Computed values

- Al4Si in R-3m: r²SCAN volume 15.4 Å³/atom
- LiNiPdSb in P4/nmm: linear response in r²SCAN electron-phonon coupling λ in r2SCAN 0.57
- Sn5S6 in C2/m: r²SCAN+rVV10, with independent particles film's extinction coefficient k at 193 nm 2.00, film's refractive index n at 193 nm 1.21, thickness for an optical density of 3 at 193 nm 55 nm
- YZn10Al2 in Fmmm: r²SCAN phonon-limited resistivity at 300 K along the best direction in r2SCAN 14.24 μΩ cm